Computed values

amorphous InGaZnO4, O atom (bonded to 1 In, 2 Ga and 1 Zn; 2.65 Å from the defect) at an O vacancy holding one H (charge +1; as H on metal; the missing O was bonded to 3 In and 1 Zn; nearest metals Zn at 1.8 Å, In at 2.2 Å, In at 2.3 Å, In at 2.5 Å and Zn at 3.0 Å) by r2SCAN meta-GGA (remark: not checked against measurements; a learned potential made the glass; without the cell's charged background, about 0.2 eV higher per unit of positive charge; with the core hole its sign may differ) => initial-state contribution to the O 1s binding energy shift from the average over O atoms in the defect-free film 0.73 eV, change in the atom's initial-state O 1s binding energy on introducing the defect 0.28 eV